Task: estimate the TASK result for a polar-face SiO2/4H-SiC structure with one C atom near the interface replaced by B (3.8 Å into the 4H-SiC from interface 1, the Si face, (0001), of 4H-SiC against SiO2) (remark: one site in one model; the same calculation in HSE06 missed its lab check).
Answer: transition level above valence band of 4H-SiC (0/-1) 0.42 eV